When the 193Ir Mössbauer spectrum of Sc4Ir5In [P4/mmm] is calculated with DFT-r2SCAN, the mean isomer shift against Ir metal is 0.53 mm/s. When the 193Ir Mössbauer parameters of Ir<sub>4</sub>RhMn [C2/m] is calculated with DFT-r2SCAN, the mean isomer shift against Ir metal is 0.39 mm/s. When the 193Ir Mössbauer parameters of Ir<sub>6</sub>CrW [P-6m2] is calculated with DFT-r2SCAN, the mean isomer shift against Ir metal is 0.49 mm/s. We ran DFT-r2SCAN on the 193Ir Mössbauer parameters of GaIr<sub>4</sub>Y<sub>2</sub>Ge<sub>3</sub> [P-4m2] and found that its mean isomer shift against Ir metal is 0.21 mm/s. When the 193Ir Mössbauer spectrum of Ti2CoIr2PdAl2 [P-4m2] is calculated with DFT-r2SCAN, the mean isomer shift against Ir metal is 1.16 mm/s. We ran DFT-r2SCAN on the 193Ir Mössbauer parameters of Ir<sub>3</sub>Nb<sub>2</sub>Ti [Cmmm] and found that its mean isomer shift against Ir metal is 1.18 mm/s. We ran DFT-r2SCAN on the 193Ir Mössbauer parameters of ZnIr<sub>3</sub>Ca<sub>2</sub>Si<sub>4</sub> [P-4m2] and found that its mean isomer shift against Ir metal is 1.14 mm/s. When the 193Ir Mössbauer spectrum of Mo2CrIr5 [Amm2] is calculated with DFT-r2SCAN, the mean isomer shift against Ir metal is 0.75 mm/s. When the 193Ir Mössbauer parameters of Ir<sub>4</sub>NbY<sub>2</sub>Si<sub>3</sub> [P-4m2] is calculated with DFT-r2SCAN, the mean isomer shift against Ir metal is 0.83 mm/s. We ran DFT-r2SCAN on the 193Ir Mössbauer parameters of Sn<sub>4</sub>Ir<sub>3</sub>NiBa<sub>2</sub> [P-4m2] and found that its mean isomer shift against Ir metal is 0.18 mm/s. When the 193Ir Mössbauer parameters of Ga<sub>2</sub>CuIr<sub>2</sub>FeHf<sub>2</sub> [P-4m2] is calculated with DFT-r2SCAN, the mean isomer shift against Ir metal is 0.87 mm/s. When the 193Ir Mössbauer spectrum of Ba2Ir4GaGe4 [Cmcm] is calculated with DFT-r2SCAN, the mean isomer shift against Ir metal is -0.29 mm/s. We ran DFT-r2SCAN on the 193Ir Mössbauer parameters of Ir<sub>2</sub>RhBa<sub>4</sub>O<sub>10</sub> [Cmc2<sub>1</sub>] and found that its mean isomer shift against Ir metal is -0.66 mm/s. When the 193Ir Mössbauer parameters of Sn<sub>2</sub>Ir<sub>3</sub>Zr<sub>2</sub> [R3m] is calculated with DFT-r2SCAN, the mean isomer shift against Ir metal is -0.02 mm/s. We ran DFT-r2SCAN on the 193Ir Mössbauer parameters of Ir<sub>4</sub>VTa<sub>3</sub> [P2/m] and found that its mean isomer shift against Ir metal is 1.01 mm/s. We ran DFT-r2SCAN on the 193Ir Mössbauer spectrum of WIr2Pt [Ama2] and found that its mean isomer shift against Ir metal is 0.23 mm/s.